Simulation summary

CH7N5O3 (space group P-1, no. 2) was studied in r2SCAN+rVV10, where its first-neighbor distance r(H–N) equals 1.01 Å, its first-neighbor distance r(O–N) equals 1.25 Å and its first-neighbor distance r(C–N) equals 1.32 Å.
Within DFT-r2SCAN, AlTiV4 (space group Cmmm, no. 65) is found to have a minimum V–V interatomic distance of 2.52 Å, a first-neighbor distance r(Ti–V) of 2.71 Å and a first-neighbor distance r(V–Al) of 2.71 Å.
Ba2Ag2Au (space group Amm2) was studied in DFT-r2SCAN, where its first-neighbor distance r(Ag–Au) equals 2.91 Å, its minimum Ag–Ag interatomic distance equals 2.92 Å, its first-neighbor distance r(Ba–Ag) equals 3.34 Å and its first-neighbor distance r(Ba–Au) equals 3.36 Å.
Within DFT-r2SCAN, Bi6AuO12 (space group R-3) is found to have a first-neighbor distance r(Au–O) of 2.03 Å and a first-neighbor distance r(Bi–O) of 2.18 Å.
Within DFT-r2SCAN, Cu6HfY (space group Pmm2, no. 25) is found to have a minimum Cu–Cu interatomic distance of 2.46 Å, a first-neighbor distance r(Hf–Cu) of 2.68 Å and a first-neighbor distance r(Y–Cu) of 2.84 Å.
Sc3Y2 (space group R-3m, no. 166) was studied in DFT-r2SCAN, where its minimum Sc–Sc interatomic distance equals 3.32 Å and its minimum Y–Y interatomic distance equals 3.43 Å.
Ag2F9Fr3 (space group P-3m1, no. 164) was studied in DFT-r2SCAN, where its first-neighbor distance r(Ag–F) equals 2.03 Å and its first-neighbor distance r(Fr–F) equals 3.10 Å.
K3P2 (space group C2/c, no. 15) was studied in r2SCAN+rVV10, where its minimum P–P interatomic distance equals 2.17 Å, its first-neighbor distance r(K–P) equals 3.25 Å and its minimum K–K interatomic distance equals 3.35 Å.
As2Cu2Na3Rb (space group Pm, no. 6) was studied in DFT-r2SCAN, where its first-neighbor distance r(Cu–As) equals 2.32 Å, its first-neighbor distance r(Na–As) equals 3.04 Å, its minimum Na–Na interatomic distance equals 3.15 Å and its first-neighbor distance r(Rb–Cu) equals 3.29 Å.
Ta3V3Pt2 (space group R32) was studied in DFT-r2SCAN, where its first-neighbor distance r(Ta–V) equals 2.50 Å and its first-neighbor distance r(Ta–Pt) equals 2.76 Å.
Within DFT-r2SCAN, Co3CrP4 (space group Pm, no. 6) is found to have a first-neighbor distance r(Cr–P) of 2.20 Å and a first-neighbor distance r(Co–P) of 2.21 Å.
Within DFT-r2SCAN, indium (space group Cmcm, no. 63) is found to have a minimum In–In interatomic distance of 3.17 Å.
Within DFT-r2SCAN, B2BaS4 (space group P21/c, no. 14) is found to have a first-neighbor distance r(B–S) of 1.89 Å and a first-neighbor distance r(Ba–S) of 3.12 Å.
BaCaF7Sb (space group P21/c, no. 14) was studied in DFT-r2SCAN, where its first-neighbor distance r(Sb–F) equals 1.99 Å, its first-neighbor distance r(Ca–F) equals 2.26 Å and its first-neighbor distance r(Ba–F) equals 2.60 Å.
titanium dioxide (space group Pnma, no. 62) was studied in DFT-r2SCAN, where its first-neighbor distance r(Ti–O) equals 1.90 Å.
AgCRuY2 (space group P4/mmm, no. 123) was studied in DFT-r2SCAN, where its first-neighbor distance r(Ru–C) equals 1.94 Å, its first-neighbor distance r(Y–C) equals 2.49 Å and its first-neighbor distance r(Y–Ag) equals 3.16 Å.